Calculations on interstitial Au in h-BN (space group P63/mmc) with HSE06 yield a nearest-neighbour Au–N distance, charge state +1 of 2.10 angstrom, a nearest-neighbour Au–B distance, charge state 0 of 2.12 angstrom and a nearest-neighbour Au–B distance, charge state -1 of 2.03 angstrom. Calculations on Au_{Al} in AlN with r2SCAN yield a nearest-neighbour Au–N distance, charge state +2 of 2.06 angstrom, an Au off-site displacement, q = +2 of 0.07 angstrom, a nearest-neighbour Au–N distance, charge state +1 of 2.12 angstrom, an Au off-site displacement, q = +1 of 0.01 angstrom, a nearest-neighbour Au–N distance, charge state 0 of 2.12 angstrom and an Au off-site displacement, q = 0 of 0.12 angstrom. With r2SCAN, we obtain for Au on Si's site in alpha-Si3N4 (space group P31c) (on the 6c site with 4 N neighbours at a mean 1.74 Å) a nearest-neighbour Au–N distance, charge state +2 of 1.91 angstrom, an Au off-site displacement, q = +2 of 0.32 angstrom, a nearest-neighbour Au–N distance, charge state 0 of 2.00 angstrom, an Au off-site displacement, q = 0 of 0.34 angstrom, a nearest-neighbour Au–N distance, charge state -2 of 2.02 angstrom and an Au off-site displacement, q = -2 of 0.44 angstrom.